crystal & symmetry & case & functional & VBM depth below vacuum [eV] & expt. \\
\hline
Sb2S3 & R-3m & sheet, 2 layers & HSE06 & 5.9 & - \\
(110)-oriented cubic potassium antimonide surface & - & d$_{slab}$ = 8.9 Å & PBEsol & 2.8 & K3Sb (phase not stated): ionisation energy = 2.6 eV (film, photoelectric threshold energy, photoemission threshold) \\
InTe (indium monotelluride) & R3m, rhombohedral & free-standing 2D crystal, 2-layer-thick film & HSE06@PBE & 5.3 & - \\
(11-20)-oriented ZnHgTe$_{2}$ surface & R3m, rhombohedral & d$_{slab}$ = 9.0 Å & PBE & 5.1 & - \\